Calculated properties

[r2SCAN] HfRh8Sb2 in Immm: ωp = 2.58 eV, vF,rms = 2.45 ×10⁵ m/s, bulk resistivity × electron mean free path = 20.9 ×10⁻¹⁶ Ω m², min. plasma freq. = 2.32 eV, maximum plasma frequency = 2.86 eV, ρλ product along the best axis = 18.0 ×10⁻¹⁶ Ω m²